Computed values

Within MS2, SnSi3 [P3m1] (-2% uniaxial strain along [0001]) is found to have a ΔE vs. the undeformed cell of 5.347 meV/atom and a tension-positive uniaxial stress of -3.669 GPa.
Within rVV10, monoclinic Ga5InTe3Se3 [#8] (ε_[010] = -1%, uniaxial) is found to have a ΔE vs. the undeformed cell of 0.522 meV/atom and a tension-positive uniaxial stress of -0.577 GPa.
cubic Si4C3Ge [#215] (+1.5% biaxial strain parallel to (001)) was studied in MACE-MPA-0 (machine-learned potential), where its ΔE vs. the undeformed cell equals 3.916 meV/atom and its average in-plane stress (tensile positive) equals 3.245 GPa.
tetragonal CrCu2S4 [#111] (-1% biaxial strain parallel to (001)) was studied in LDA, where its ΔE vs. the undeformed cell equals 1.976 meV/atom and its average in-plane stress (tensile positive) equals -1.518 GPa.
Within r2SCAN, cubic AlSb [#216] (-1% biaxial strain parallel to (111)) is found to have a ΔE vs. the undeformed cell of 2.329 meV/atom and an average in-plane stress (tensile positive) of -1.286 GPa.
Within MACE-MPA-0 (machine-learned potential), trigonal AlSc2N3 [#164] (-1.5% biaxial strain parallel to (0001)) is found to have a ΔE vs. the undeformed cell of 7.934 meV/atom and an average in-plane stress (tensile positive) of -8.265 GPa.
Within PET-MAD-S 1.6 (machine-learned potential), GaAl3N4 [P3m1] (+2.4% uniaxial strain along [0001], other dimensions held) is found to have a ΔE vs. the undeformed cell of 7.040 meV/atom and a tension-positive uniaxial stress of 8.696 GPa.
Within r2SCAN, Mg2Zn3Te5 [I-4m2] (-0.75% uniaxial strain along [110]) is found to have a ΔE vs. the undeformed cell of 0.174 meV/atom and a tension-positive uniaxial stress of -0.241 GPa.
Within rigid-ion Morse (force field), cubic MgO [#225] (ε_[111] = +1%, uniaxial) is found to have a ΔE vs. the undeformed cell of 0.778 meV/atom and a tension-positive uniaxial stress of 2.630 GPa.
Within PET-OMat-S (machine-learned potential), rhombohedral PdCoGe4 [#166] (under biaxial strain of -3% in the (0001) plane, other dimensions fixed) (remark: doubtful: it relaxed to a cell whose proportions differ from the given one's by over 8%) is found to have a ΔE vs. the undeformed cell of 24.59 meV/atom and an average in-plane stress (tensile positive) of -8.167 GPa.
Within PET-OMat-S+D3(BJ) (machine-learned potential), orthorhombic Sb2Se3 [#62] (-1% biaxial strain parallel to (100)) is found to have a ΔE vs. the undeformed cell of 1.212 meV/atom and an average in-plane stress (tensile positive) of -0.762 GPa.
Within rev-vdW-DF2, rhombohedral ZnSnS2 [#160] (under biaxial strain of +1.5% in the (0001) plane, other dimensions fixed) is found to have a ΔE vs. the undeformed cell of 3.778 meV/atom and an average in-plane stress (tensile positive) of 1.626 GPa.
Within r2SCAN, rhombohedral ordered Ge0.6Si0.4 [#166] (+3% biaxial strain parallel to (0001)) is found to have a ΔE vs. the undeformed cell of 22.92 meV/atom and an average in-plane stress (tensile positive) of 5.338 GPa.
tetragonal Hf3Te2 [#139] (under biaxial strain of +1.5% in the (001) plane, other dimensions fixed) was studied in rVV10 (remark: doubtful), where its ΔE vs. the undeformed cell equals 7.435 meV/atom.
rhombohedral ordered Mg0.5Cd0.5S0.5Se0.5 [#160] (-0.75% biaxial strain parallel to (0001)) was studied in PBEsol, where its ΔE vs. the undeformed cell equals 0.945 meV/atom and its average in-plane stress (tensile positive) equals -0.699 GPa.
Within GFN1-xTB (tight binding), Ge5Si [I-4m2] (+0.8% biaxial strain in the (001) plane) is found to have a ΔE vs. the undeformed cell of 1.020 meV/atom and an average in-plane stress (tensile positive) of 0.854 GPa.
rhombohedral ScK2RbCl6 [#148] (ε_[11-20] = +0.5%, uniaxial) was studied in MACE-MPA-0 (machine-learned potential), where its ΔE vs. the undeformed cell equals 0.047 meV/atom and its tension-positive uniaxial stress equals 0.090 GPa.
SrPdAg4 [P-6m2] (-3% biaxial strain in the (10-10) plane) was studied in PET-OMAD-S (machine-learned potential), where its ΔE vs. the undeformed cell equals 17.83 meV/atom and its average in-plane stress (tensile positive) equals -4.897 GPa.
Within MS0, SnSi2Ge3 [P3m1] (-1% biaxial strain in the (0001) plane) is found to have a ΔE vs. the undeformed cell of 3.254 meV/atom and an average in-plane stress (tensile positive) of -2.013 GPa.
WOCl4 [I4] (-0.5% biaxial strain in the (001) plane) was studied in LDA, where its ΔE vs. the undeformed cell equals 0.147 meV/atom and its average in-plane stress (tensile positive) equals -0.193 GPa.
orthorhombic ordered Mg0.2Zn0.8Se0.2Te0.8 [#44] (ε_[001] = -2.4%, uniaxial) was studied in PBEsol, where its ΔE vs. the undeformed cell equals 1.862 meV/atom and its tension-positive uniaxial stress equals -0.868 GPa.
Within r2SCAN, triclinic HgCu2BrCl2I [#1] (under biaxial strain of +1.6% in the (001) plane, other dimensions fixed) is found to have a ΔE vs. the undeformed cell of 1.982 meV/atom and an average in-plane stress (tensile positive) of 0.690 GPa.
cubic ZnS (ε_[001] = -2%, uniaxial) was studied in Stillinger-Weber (force field), where its ΔE vs. the undeformed cell equals 1.336 meV/atom and its tension-positive uniaxial stress equals -1.084 GPa.
ZnTeO4 [P2/c] (+2.4% biaxial strain in the (010) plane) was studied in MACE-MPA-0 (machine-learned potential), where its ΔE vs. the undeformed cell equals 9.307 meV/atom and its average in-plane stress (tensile positive) equals 5.181 GPa.
rhombohedral Al2Ga2BAs5 [#160] (under biaxial strain of +1.5% in the (10-10) plane, other dimensions fixed) was studied in PBEsol, where its ΔE vs. the undeformed cell equals 5.416 meV/atom and its average in-plane stress (tensile positive) equals 2.668 GPa.
tetragonal Ni2YB2C [#139] (+1.2% biaxial strain parallel to (100)) was studied in CHGNet 0.3.0 (machine-learned potential), where its ΔE vs. the undeformed cell equals 1.086 meV/atom and its average in-plane stress (tensile positive) equals 1.466 GPa.
Ba2YAg5S6 [C2/m] (-0.5% biaxial strain in the (010) plane) was studied in PBEsol, where its ΔE vs. the undeformed cell equals 0.393 meV/atom and its average in-plane stress (tensile positive) equals -0.572 GPa.
Within PET-OMat-S (machine-learned potential), ScCo2Sn [Fm-3m] (-1.5% biaxial strain in the (001) plane) is found to have a ΔE vs. the undeformed cell of 4.999 meV/atom and an average in-plane stress (tensile positive) of -3.517 GPa.
chalcopyrite AlAgS2 (ε_[001] = -1%, uniaxial) was studied in r2SCAN, where its ΔE vs. the undeformed cell equals 0.221 meV/atom and its tension-positive uniaxial stress equals -0.336 GPa.
Within PET-MAD-S 1.6+D3(BJ) (machine-learned potential), zinc blende InN (ε_[111] = -1.2%, uniaxial) is found to have a ΔE vs. the undeformed cell of 1.533 meV/atom and a tension-positive uniaxial stress of -2.554 GPa.
α-Li2O (+4.5% [001] uniaxial strain, lateral dimensions fixed) was studied in PBEsol, where its ΔE vs. the undeformed cell equals 10.16 meV/atom and its tension-positive uniaxial stress equals 8.865 GPa.
tetragonal ordered Hf0.5Ti1.5MoPt [#107] (under biaxial strain of +2.4% in the (110) plane, other dimensions fixed) was studied in PET-OMat-S (machine-learned potential), where its ΔE vs. the undeformed cell equals 21.04 meV/atom and its average in-plane stress (tensile positive) equals 8.128 GPa.